Calculated properties

ScHfTaO₆ (P4₂nm), +4.5% uniaxial deformation along [100], cell otherwise fixed | r²SCAN+D3(BJ) | mean electronic relative permittivity: 4.660 | long-wavelength refractive index (mean over directions): 2.159
Mg3ZnSe4 (Cm) | PBEsol | mean electronic relative permittivity: 5.331 | long-wavelength refractive index (mean over directions): 2.309
ordered Rb₂Se₀.₅Te₀.₅ (R3̄m) | PBEsol | mean electronic relative permittivity: 3.479 | long-wavelength refractive index (mean over directions): 1.865 | birefringence (extraordinary less ordinary index): 0.001
YLuVAsO8 (I-4m2) | LDA+U | mean electronic relative permittivity: 4.046 | long-wavelength refractive index (mean over directions): 2.011 | birefringence (extraordinary less ordinary index): 0.181
Li₃TaO₄ (lithium orthotantalate) (C2/m) | PBEsol | mean electronic relative permittivity: 4.018 | long-wavelength refractive index (mean over directions): 2.004
BaLa₂Se₄ (Fd3̄m) | r²SCAN+D3(BJ) | mean electronic relative permittivity: 4.863 | long-wavelength refractive index (mean over directions): 2.205 | birefringence (extraordinary less ordinary index): 0.000
MgCdZnWO₆ (R3) | PBEsol+U | mean electronic relative permittivity: 5.076 | long-wavelength refractive index (mean over directions): 2.253 | birefringence (extraordinary less ordinary index): -0.037
Li2Sr2PAs (P-6m2) | HLE16 | mean electronic relative permittivity: 6.863 | long-wavelength refractive index (mean over directions): 2.620
As₂OSe₂ (C2/m) | HLE16 | mean electronic relative permittivity: 9.299 | long-wavelength refractive index (mean over directions): 3.049
V₂MoO₈ (Cmm2), under biaxial strain of +2% in the (001) plane | PBEsol (remark: doubtful) | mean electronic relative permittivity: 6.956 | long-wavelength refractive index (mean over directions): 2.638
FrAt (francium astatide) (Pm3̄m) | PBEsol | mean electronic relative permittivity: 4.065 | long-wavelength refractive index (mean over directions): 2.016 | birefringence (extraordinary less ordinary index): 0.000
Ba6ZrSe2S6 (Fm-3m) | PBEsol | mean electronic relative permittivity: 5.107 | long-wavelength refractive index (mean over directions): 2.260 | birefringence (extraordinary less ordinary index): 0.000